First-principles data

With r2SCAN+D3(BJ), we obtain for CuAu-I-type GaSb₀.₅As₀.₅ (remark: doubtful: it includes the strain energy of another functional's geometry) an energy of mixing from GaSb and GaAs in the F-43m structure of 34.22 meV/atom.